1. (100)-oriented Si slab with a 2×1 reconstruction and every dimer atom singly terminated by Cl, recoil ejection of SiCl from the surface, kick along the outward normal to the group SiCl as a whole, which has 3 Si-Si bonds to the surface and whose Si lies 1.94 Å below the highest atom, 1.18 nm² cell at 0 K, one trajectory after a recoil of 9.525 eV: r²SCAN molecular dynamics rise of the SiCl (at 9.72 fs) 0.51 Å, rise of the SiCl (at 20.2 fs) 1.01 Å, rise of the SiCl (at 33.86 fs) 1.55 Å, rise of the SiCl (at 50.64 fs) 2.07 Å, rise of the SiCl (at 69.3 fs) 2.55 Å, rise of the SiCl (at 91.64 fs) 3.03 Å